- tetragonal Ag<sub>2</sub>MgGeSe<sub>4</sub> in #121: SCAN calculated minimum direct band gap 0.428 eV
- cubic Ga<sub>6</sub>Sr<sub>4</sub>O<sub>12</sub>Te in #217: MGGAC calculated minimum direct band gap 3.036 eV